First-principles data

formula, case, method, remark, activation barrier from the adsorbed reactant [eV], energy of the transition state relative to the gas-phase reactant [eV], "energy of the transition state less that on the clean surface, both relative to the gas [eV]"
reaction Ir(CH2CHCHCH2)(Cp)* → Ir(cyclo[CCHCHCHCH])(CH2CHCHCH2)* + H* on Ir(211) precovered with 5.5 H per nm², 1.82 nm² cell, optB88-vdW//rev-vdW-DF2, the same calculation in rev-vdW-DF2 missed its lab check on clean surfaces' barriers, 0.87, -2.42, 1.52